[CCSD(T)//ωB97X-D3(BJ)] electron-impact dissociative attachment of TiI3 gas forming TiI2 and I⁻ (remark: not checked against measurements; some of this molecule's thresholds have a large triples correction): thermochemical threshold at 0 K = -0.01 eV